With DFT-r2SCAN, we obtain for LaIrGe2 [Cmcm] a formation energy of -0.90 eV/atom.
Calculations on orthorhombic Ca2TiO4 [Pmc2_1] with DFT-r2SCAN (remark: or more) yield a maximum directional electron effective mass of 50 m_0.
Measurements on MgO (rock-salt, Fm-3m) find a band gap of 7.8 eV (approximate). With DFT-HSE06, we obtain for h-MgO [P6_3/mmc] a calculated E_gap of 5.05 eV.
Calculations on Na2(NO2)(NO3) [P1] with DFT-r2SCAN yield a volumetric mass density of 2.21 g cm⁻³, a signed distance to the hull of all other phases (positive above) of 28 meV atom⁻¹ and a cohesive energy of 3.84 eV/atom.
With DFT-r2SCAN, we obtain for rhombohedral Ca4PH3I2 [R-3m] a calculated smallest direct gap of 2.30 eV.
Calculations on tetragonal Ni6Be2H3 [P4/mmm] with phonons alone in r2SCAN, at 300 K yield a r2SCAN electron mean free path at 300 K of 13.4 nm.
With r2SCAN, averaged at 300 K, we obtain for clinocervantite (SbO2) an average hole effective mass of 1.87 m_0.
Calculations on cubic perovskite BaSiO3 with DFT-HSE06 yield an ion-clamped dielectric constant of 4.11, a lowest optical phonon frequency at Γ of -70 cm^-1 and a highest phonon frequency at Γ with the non-analytical term correction of 679 cm^-1.
When K3BP2 (monoclinic) is measured, the density is 1.802 g/cm³ (single crystal, X-ray density). With r2SCAN+rVV10, we obtain for K3BP2 [C2/c] a volumetric mass density of 1.86 g cm⁻³ and a cohesive energy of 3.24 eV/atom.
With DFT-PBE, we obtain for orthorhombic La3Ga [Cmcm] a formation energy of -0.27 eV/atom.
Calculations on cubic Th3Cd2C [P4_132] with DFT-PBEsol yield a magnetization M of 0.00 μB per atom.
With DFT-PBEsol, we obtain for tetragonal SrMgPd [P4/nmm] a formation energy of -0.51 eV/atom.
Calculations on orthorhombic LuCoC2 [Amm2] with PBEsol, Reuss's bound at 300 K yield a PBEsol Reuss bulk modulus KR at 300 K of 170.3 GPa.
Calculations on CaLu2Se4 [P2/m] with r2SCAN+rVV10 yield a volume per atom of 26.7 Å³/atom.
With DFT-r2SCAN, we obtain for tetragonal LiPdCu2 [P4/mmm] a formation energy of -0.20 eV/atom.
Calculations on hexagonal DyIr2Be3 [P6/mmm] with DFT-r2SCAN yield a volume per atom of 13.8 Å³/atom.